## NiIn2 (Fm-3m), neutral H interstitial, 24-atom cell
r²SCAN results
D(E) averaged from about 0.4 eV below to about 0.4 eV above E$_{F}$: 0.423 states/eV per atom

## Fe$_{2}$KAs$_{2}$ (I4/mmm)
LDA results
D(E) averaged from about 0.4 eV below to about 0.4 eV above E$_{F}$: 0.845 states/eV per atom
DOS spin polarization near E$_{F}$: -41.61 %
largest local spin magnetic moment μ$_{spin}$: 0.572 μ_B